r2SCAN+rVV10 predicts that the reaction WF5* + H2 → WHF4* + HF on amorphous HfO2 with 6.7 OH per nm², carrying the product of O-H* + WF6 → O-WF5* + HF (1.19 nm² cell) (remark: one patch of a glass that a learned potential made; the precursor's own reaction is doubtful) has a dTS(H–F) of the bond formed in the reaction of 1.14 Å, a dTS(W–H) of the bond formed in the reaction of 1.85 Å, a H-H distance at the transition state, for a bond that the reaction breaks of 1.01 Å, a W–F separation at the saddle point for the bond that breaks of 2.33 Å, a lower bound for the imaginary normal-mode frequency of the first-order saddle point of 426 1/cm and a ZPE(TS) − ZPE(separated reactants) of 0.14 eV.